DFT results

## W_Hf near the interface of monolayer WSe2 capped with amorphous HfO2, 7-coordinated site (all O) in amorphous HfO2, 2.7 Å away from interface 1
HSE06+D3(BJ) results
remark: one site in one model; one charge is only metastable; the glass itself may hold the carrier; includes a wider rearrangement of the stack; not converged with the cell's size; this method missed its lab check
Fermi level at the 0/-1 charge-state crossover, relative to the monolayer WSe2 VBM: 2.10 eV
EC − ε(0/-1) for monolayer WSe2: -0.35 eV
trap energy ET − EV for the 0/-1 transition, with respect to the a-HfO2 valence band: 4.45 eV
trap level (0/-1) below EC of a-HfO2: 1.11 eV
Fermi level at the -1/-2 charge-state crossover, relative to the monolayer WSe2 VBM: 2.16 eV
EC − ε(-1/-2) for monolayer WSe2: -0.41 eV